At the DFT-PBEsol level, hexagonal AuAgK2Te2 in P-6m2 shows a bulk modulus of 30 GPa. At the DFT-PBEsol level, rhombohedral CuAg4 in R-3m shows a density of electronic states g(E) within roughly 0.2 eV on either side of the Fermi level of 0.275 states/eV per atom. Measurements on undoped Ga2O3 (α, corundum, R-3c) find a band gap of 5.1 eV. At the hybrid DFT (HSE06) level, the point defect P_Ga in α-Ga2O3 (1 of 16 replaced) shows a computed widest band gap in the vicinity of the Fermi level of 2.396 eV and a computed HOMO-LUMO gap of 2.248 eV. According to OFR2, the neutral point defect C_Au in hexagonal AuTa4C2P in P-6m2 (simulation box of 32 atoms) has a density of electronic states g(E) within roughly 0.4 eV on either side of the Fermi level of 0.343 states/eV per atom.